Formula; Case; Method; Remark; 295 K ordinary Hall coeff. (low field, B along a, − for electrons, + for holes) [×10⁻¹⁰ m³/C]; Ordinary low-field Hall coefficient RH for B ∥ b at 295 K (negative for electrons) [×10⁻¹⁰ m³/C]; low-field ordinary Hall coeff. (295 K, B ∥ c, n-type negative) [×10⁻¹⁰ m³/C]; Directional mean of the ordinary Hall coefficient for ωcτ ≪ 1 at 295 K (RH < 0 for electrons) [×10⁻¹⁰ m³/C]
CrB-type SrSi; r2SCAN structure, axes c < a < b; r2SCAN + Boltzmann transport with a constant mean free path; "this method missed its lab check; the mean Hall coefficient's sign depends on the scattering that is assumed; the bands' parts of the mean Hall coefficient nearly cancel, so unequal scattering could change even its sign; so anisotropic that a polycrystal's value can lie far from the mean"; -19.9; 15.5; -6.86; -3.74